orthorhombic Cr₂Ni₃P₃Pd in Amm2, #38 | DFT-PBEsol | mixing energy relative to PdNiP and CrNiP in the P6̄2m structure: -7.285 meV/atom | VRH Poisson's ratio: 0.304 | longitudinal wave velocity of the polycrystalline aggregate: 6.215 km s⁻¹ | vt (polycrystal): 3.295 km s⁻¹ | elastic Debye temperature θD: 486.9 K